Computed values

Within r2SCAN, Sr3Ca2PtCd2 (Fmmm) is found to have a density of 4.70 g/cm³, an energy above competing phases of 59 meV/atom, a cohesive energy of 2.60 eV/atom and a states at Fermi level of 0.78 per eV per atom.

WMgN$_2$ (No. 194) was studied in PBE, where its density equals 9.73 g/cm³ and its cohesive energy equals 5.92 eV/atom.